Calculated properties

DD-PBE0 predicts that interstitial H in amorphous In-Ga-Zn-O with an In:Ga:Zn atomic ratio of 2:1:2 (161-atom supercell, sample 2, E_F at the CBM, referenced to ½H2) (remark: a learned potential made the glass; the activation energy is too high, to judge by measurements) has a formation plus migration energy for long-range diffusion, from the lowest-energy site, charge state +1 of 0.53 eV.
rev-vdW-DF2 predicts that Ru(10-10) with one Ru atom 0.7 Å below the surface replaced by Al has a vertical offset of Al above the highest atoms of the clean substrate of -0.52 Å, an off-centre displacement of the aluminum atom of 0.17 Å, an Al–Ru nearest-neighbour distance of 2.63 Å, a Bader charge of the aluminum atom of 1.63 e and a largest shift in a host atom's position of 0.05 Å.
CCSD(T)//ωB97X-D3(BJ) gives the gas-phase dissociative ionization e⁻ + SiH2Et → SiHEt⁺ + H + 2 e⁻ (remark: not checked against measurements) a thermochemical threshold at 0 K of 11.01 eV.
harmonic transition-state theory on rev-vdW-DF2 gives WOCl3(ads) → WCl3(ads) + O(ads) on the W(110) surface (remark: this method missed its lab check on barriers; the saddle has no imaginary mode on a rigid slab; further bonds break past the saddle) a 200 °C forward rate constant, log10(k/s⁻¹) of 6.4, a 300 °C forward rate constant, log10(k/s⁻¹) of 7.5, a 400 °C forward rate constant, log10(k/s⁻¹) of 8.3 and a log10 of the reverse rate constant in s⁻¹ at 300 °C, per site at unit coverages of 4.0.